DFT results

Crystal & Symmetry & Case & Method & Remark & Result \\
\hline
HgMnS2 & Pna21, no. 33 & - & DFT-r2SCAN & - & total magnetic moment per atom 0.00 μB/atom \\
ThFeCH & Pmmm, no. 47 & - & DFT-r2SCAN & - & elastic shear modulus 89 GPa; tensile modulus 222 GPa \\
KBaMnFeVO5(PO4) & C2/m, no. 12 & - & r²SCAN+U & - & elastic shear modulus 25 GPa; tensile modulus 64 GPa \\
Ni2Cu3Bi3 & P3, no. 143 & - & r²SCAN+rVV10 & the magnetic order is undecided & total magnetic moment per atom 0.17 μB/atom \\
Sb2SiSe5 & C2/m, no. 12 & - & HSE06+D3 & - & computed minimum direct energy gap 0.92 eV; theoretical density 5.37 g/cm³ \\
Zr2Mn3Ge & P63/mmc, no. 194 & - & DFT-r2SCAN & - & total magnetic moment per atom 0.00 μB/atom \\
Cu2IrMoRe2S8 & I-42m, no. 121 & (110) facet & DFT-r2SCAN & may be polar & surface formation energy 1.13 J m-2 \\
Sn7NbS12 & Pm & double counting: fixed, bands: r2scan, kelvin: 600 & r²SCAN+DMFT at 600 K with a fixed double counting, paramagnetic & - & DMFT-calculated electronic gap of the paramagnet 0.0 eV; correlation-induced mass enhancement calculated with DMFT 1.20; Sommerfeld constant per formula unit calculated within DMFT 15.0 mJ/(mol K²); max. long-lived local moment m_z (DMFT, PM phase) 0.39 Bohr magnetons; largest DMFT instantaneous local moment m_inst along the spin quantisation axis 1.68 Bohr magnetons \\